First-principles data

Q: What does r²SCAN give for rhombohedral InGaZnO<sub>4</sub> (R3m) with B substituting for 11.1% of the Zn (1.4×10²¹ dopants per cm³) (crystal with Ga and Zn in separate layers, periodic array of neutral dopants, at the undoped r2SCAN lattice, site symmetry m) (remark: not checked against measurements; the cell's shape limits the site symmetry; another form is close in energy, and other methods may prefer it)?
A: The average bond length around B is 1.546 Å, the minimum nearest-neighbour distance of B is 1.541 Å, the largest distance from B to a nearest neighbor is 1.558 Å, the B off-center displacement is 0.07 Å and the average distance from the original host atom to its nearest neighbors before substitution is 1.987 Å.